Calculated properties

| compound | symmetry | case | theory | result |
|---|---|---|---|---|
| PtRh₃ | Cmmm | on the lattice of PtPd3 | HSE06 | density of states N(E) averaged over approximately E_F ± 0.2 eV 0.982 states/eV per atom; mean carrier speed at the Fermi energy 5.814 10⁵ m/s |
| AuCd₂GaO₄ | I4̄2m | - | PBEsol | density of states N(E) averaged over approximately E_F ± 0.2 eV 0.339 states/eV per atom |
| SeTeZn₂ | R3̄m | on the lattice of Sn2SeTe | r2SCAN+SOC | density of states N(E) averaged over approximately E_F ± 0.2 eV 0.745 states/eV per atom |
| AsPdSr | P6₃/mmc | - | SCAN | density of states N(E) averaged over approximately E_F ± 0.2 eV 0.626 states/eV per atom |